Simulation summary

Compound & Space group & Case & Method & Result \\
\hline
In4TeSeS2 & Pm & - & HSE06@PBE & calculated band gap Eg 1.22 eV \\
Ba2ZrSnO6 & P4/mmm & Lu substituting for Ba, 1 in 6 & DFT-PBEsol & energy of substitution 1.38 eV \\